LaPbO2Br (I4mm)
functional: SevenNet-l3i5+D3(BJ) (machine-learned potential)
elastic stiffness c44: 12.07 GPa
Poisson's ratio (Voigt–Reuss–Hill average): 0.261
longitudinal wave velocity of the polycrystalline aggregate: 2.904 km s⁻¹
isotropic aggregate V_S: 1.651 km s⁻¹
Debye characteristic temperature from elastic data: 194.8 K

tetragonal SnGe₂Si₁₃ (P-42m)
functional: SG4
elastic stiffness c44: 66.58 GPa
Poisson's ratio (Voigt–Reuss–Hill average): 0.242
Vickers hardness H_V from an empirical formula: 8.325 GPa
longitudinal wave velocity of the polycrystalline aggregate: 7.198 km s⁻¹
isotropic aggregate V_S: 4.201 km s⁻¹
Debye characteristic temperature from elastic data: 503.6 K

tetragonal NbCoAl₅ (P4/mmm)
functional: PET-OMat-S (machine-learned potential)
elastic stiffness c44: 70.37 GPa
Poisson's ratio (Voigt–Reuss–Hill average): 0.250
longitudinal wave velocity of the polycrystalline aggregate: 6.739 km s⁻¹
isotropic aggregate V_S: 3.893 km s⁻¹
Debye characteristic temperature from elastic data: 515.9 K

LiRuNiGa (F-43m)
functional: DFT-LDA
elastic stiffness c44: 95.90 GPa
Poisson's ratio (Voigt–Reuss–Hill average): 0.326
longitudinal wave velocity of the polycrystalline aggregate: 5.613 km s⁻¹
isotropic aggregate V_S: 2.854 km s⁻¹
Debye characteristic temperature from elastic data: 420.7 K